Crystal; Symmetry; Theory; Result; experiment
ThMgCo₄; P6₃mc; DFT-r2SCAN; "theoretical density 8.93 g/cc; energy above the convex hull of competing phases 73 meV/atom; cohesive energy of the solid 4.43 eV atom⁻¹; density of states at the Fermi level 0.70 per eV per atom"; -
Th7B2C3; Pm; DFT-r2SCAN; "theoretical density 10.66 g/cc; energy above the convex hull of competing phases 18 meV/atom; cohesive energy of the solid 6.75 eV atom⁻¹; density of states at the Fermi level 0.76 per eV per atom"; -
T′-La2CuO4; I4/mmm; DFT-r2SCAN; "theoretical density 6.69 g/cc; energy above the convex hull of competing phases -9 meV/atom; cohesive energy of the solid 6.18 eV atom⁻¹"; La2CuO4 (Cmce): density 7.03 g/cm³ (single crystal, annealed in N2)
PHF2; P-1; r2SCAN+D4; "theoretical density 2.12 g/cc; energy above the convex hull of competing phases 200 meV/atom"; -